First-principles data

ωB97M-V//ωB97X-D3(BJ) run on gaseous IrH2F4 (remark: a species has a lower, rearranged form) finished: multiplicity of the electronic ground state = 2
ωB97M-V//ωB97X-D3(BJ) run on gaseous CoH(CH3O)(CO)3 finished: multiplicity of the electronic ground state = 2
ωB97M-V//ωB97X-D3(BJ) run on gaseous CuF(hfac)⁻, anion of: fluoro(hexafluoroacetylacetonato)copper finished: 2S+1 (ground state) = 1
ωB97M-V//ωB97X-D3(BJ) run on gaseous MoCl5(thf)⁻, anion of: pentachloro(tetrahydrofuran)molybdenum finished: 2S+1 (ground state) = 3